We ran RPBE//rev-vdW-DF2 on the reaction CH3OH* → CH3* + OH* on Mo(110) precovered with 6.2 Br per nm² (1.12 nm² cell) (remark: not checked against measurements) and found that its reaction energy at infinite separation of the adsorbed species is -1.08 eV.

We ran PBEsol ΔSCF on r²SCAN+rVV10 geometries on an N atom (bonded to 2 C and Zr, and to Ga of the surface; N-C 1.47 Å, N-Zr 2.35 Å, N-surface Ga 2.16 Å) of intact adsorbed ZrCp(NMe2)3 on non-crystalline InGaZnO4 carrying 6.9 OH per nm² of surface (at a coverage of 0.86/nm²) (remark: its lab check passed, but had no case like this; one small patch, and a learned potential made the glass; the surface is metastable, as it has a lower form; at best metastable, as a reacted form is lower) and found that its N 1s core-electron binding energy (CEBE) from the adsorbate-free substrate's vacuum level on a scale anchored to one measured line is 403.17 eV.

When the gas-phase dissociative ionization e⁻ + MoOCl(OtBu) → MoOCl + OtBu⁺ (rearranged) + 2 e⁻ is calculated with r²SCAN-D4//ωB97X-D3(BJ) (remark: not checked against measurements), the thermochemical onset at 0 K is 10.11 eV.

When the reaction O-[C5H13O2Si]* + Ru(EtCp)2 → O-Ru(EtCp)* + [C5H13O2Si]EtCp (Ru(EtCp)2 = bis(ethylcyclopentadienyl)ruthenium) at a full inhibitor layer of trimethoxy(propyl)silane (bound by Si(nPr)(OMe)3 + H* → SiC5H13O2* + CH4O; 2.8 per nm²) on non-crystalline SiO2 with 4.1 surface OH groups per square nanometer (lateral cell area: 1.45 nm²) is calculated with rev-vdW-DF2//r²SCAN+rVV10 (remark: not checked against measurements; from a constrained structure, not a true saddle; one patch of a glass that a learned potential made; the slab has a lower form), the energy of the transition state with respect to the separated reactants is 5.08 eV and the barrier height measured from the adsorbed state is 5.67 eV.